elementary step Ru(CH₃CH(CH₂)CH₃)F₄* → Ru(CH₃C(CH₂)CH₃)F₄* + H* over RuAl(100) with Al termination
functional: optB88-vdW//rev-vdW-DF2
remark: the same calculation in rev-vdW-DF2 missed its lab check
activation barrier relative to the adsorbed reactant: 1.96 eV

SiIN(C(CH₃)(NCH(CH₃)₂))(CH(CH₃)₂)* dissociation on Si-terminated CoSi₂(111) (forming SiN(C(CH₃)(NCH(CH₃)₂))(CH(CH₃)₂)* + I*)
functional: optB88-vdW//rev-vdW-DF2
remark: the same calculation in rev-vdW-DF2 missed its lab check
activation barrier relative to the adsorbed reactant: 0.75 eV